| crystal | symmetry | theory | remark | total magnetic moment per atom [Bohr magnetons per atom] |
|---|---|---|---|---|
| Ag16Cu8RuO4(PO4)7 | P1, #1 | r²SCAN | the magnetic order is undecided | 0.0 |
| HoAuPb | F-43m, #216 | r²SCAN | 4f moments left out | 0.0 |
| LaMnC | P4/nmm, #129 | r2SCAN+rVV10 | the magnetic order is undecided | 0.6 |
| Y4CO3 | P2/c, #13 | r²SCAN | - | 0.0 |
| BiAsS3 | Pnma, #62 | r2SCAN+rVV10 | - | 0.0 |
| Ce2Co12Ge7 | P-6 | r²SCAN | the magnetic order is undecided | 0.5 |
| ordered Hg0.2Zn0.8S | I-4, #82 | r2SCAN+rVV10 | - | 0.0 |
| CoNiB | Fmmm, #69 | r2SCAN+rVV10 | - | 0.0 |
| KNaSiF6 | Pnma, #62 | r²SCAN | - | 0.0 |
| Mg8HgZn3Te12 | P1, #1 | r2SCAN+rVV10 | - | 0.0 |
| ScTi2N2 | P-3m1, #164 | r2SCAN+rVV10 | - | 0.0 |
| BaIn | Pm-3m, #221 | r²SCAN | - | 0.0 |
| Sc2ZrN | Immm | r2SCAN+rVV10 | - | 0.0 |
| RhSnS | Pbca, #61 | r²SCAN | - | 0.0 |
| NaGaTe2 | I4/mcm | HSE06 | - | 0.0 |
| Cs12RhIr3F28 | Immm, #71 | r²SCAN | the magnetic order is undecided | 0.1 |
| GdYCu4 | Imm2, #44 | r²SCAN | - | 0.0 |
| NbPdTe2 | P21/c, #14 | r2SCAN+rVV10 | - | 0.0 |
| In2GeSe | I-42d, #122 | HSEsol | - | 0.0 |
| ordered Mg0.5Hg0.5SiP2 | I-4, #82 | r2SCANh | - | 0.0 |
| Co6Si2B | Imm2, #44 | r²SCAN | - | 0.7 |
| orthorhombic SiSe2 | Ibam, #72 | r2SCAN+D4 | - | 0.0 |
| La4ZrN4 | C2/m, #12 | r²SCAN | the magnetic order is undecided | 0.1 |
| B33 ZrPt | - | r2SCAN+rVV10 | - | 0.0 |
| double perovskite Sr2CdTeO6 | - | r²SCAN | - | 0.0 |
| KTaSBr4 | C2, #5 | HSE06+D3 | - | 0.0 |
| La4Pd5Cu2 | P2/m, #10 | r²SCAN | - | 0.0 |
| anatase TiO2 | I41/amd | r2SCAN+U | - | 0.0 |
| Cu2CdSnTe4 | I-42m, #121 | r²SCAN | - | 0.0 |
| Li2BaTe2 | P-3m1 | r²SCAN | - | 0.0 |
| Cs3Bi2I6Cl3 | P-3m1, #164 | r2SCAN+rVV10 | - | 0.0 |
| Hf3Se2 | I4/mmm, #139 | r2SCAN+D4 | - | 0.0 |